When TaK2SbO6 in P4/mmm, no. 123 is calculated with LDA, the m_e* is 0.21 m0.
When PdPt7GeSi7 in Pm, no. 6 (+3% biaxial strain in the (001) plane) is calculated with GGA-PBEsol, the first-shell Si bond distance (max.) is 2.993 Å and the strain along the (001) plane normal is -2.906 %.
We ran RPBE on Al3PSb2 in I-4m2, no. 119 and found that its lowest zone-center optical phonon frequency (negative if imaginary) is 64.43 cm⁻¹.
When Cs2GeBrI5 in I4mm, no. 107 (on the lattice of Cs2SnBrI5) is calculated with LDA, the N(E_F) is 0.235 states/eV per atom.
When AlBN2 in R3m (at 2.5 GPa) is calculated with GGA-PBEsol, the calculated minimum direct band gap is 3.813 eV.
We ran PET-MAD-S 1.6 (machine-learned potential) on ordered Cs1.5K0.5AgSb in Pm, no. 6 (+1.5% biaxial strain in the (001) plane) and found that its E_strained − E_unstrained is 0.951 meV per atom and its half-trace of the in-plane stress tensor (compression negative) is 0.238 GPa.
When SnSrO3 in P4/mbm, no. 127 is calculated with MACE-MPA-0 (machine-learned potential), the E_form is -2.4 eV atom⁻¹.
When ordered InP0.6As0.4 in R3m, no. 160 is calculated with SevenNet-l3i5 (machine-learned potential), the compression modulus is 53 GPa.
We ran WC on TaSiGe2 in P3m1, no. 156 and found that its D(E) averaged from about 0.4 eV below to about 0.4 eV above E_F is 0.585 states/eV per atom.
When TiSiC2 in P3m1, no. 156 is calculated with r²SCAN (remark: doubtful), the m_e* is 0.97 m0.
We ran r²SCAN on Al2InAsP2 in Cm, no. 8 and found that its calculated bandgap is 1.8 eV.
When AlBiO3 in R3m, no. 160 is calculated with HSE06@PBE, the calculated bandgap is 4.0 eV.
We ran PBE+D3 on a sheet of Bi2Te3 and found that its ionization energy is 5.4 eV.
We ran GGA-PBEsol on GaAlN2 in P3m1 (+1.5% biaxial strain in the (10-10) plane, other dimensions held) and found that its calculated minimum direct band gap is 2.323 eV.
When SnHfSr2O6 in I4/m, no. 87 (-1% uniaxial strain along [110]) is calculated with SevenNet-0+D3(BJ) (machine-learned potential), the E_strained − E_unstrained is 0.947 meV per atom and the tension-positive uniaxial stress is -2.247 GPa.
We ran MACE-MPA-0 (machine-learned potential) on BaClI in F-43m, no. 216 (on the lattice of SrClI) and found that its elastic stiffness constant C11 is 62.93 GPa, its elastic stiffness constant C12 is 30.69 GPa and its elastic stiffness constant C44 is -0.40 GPa.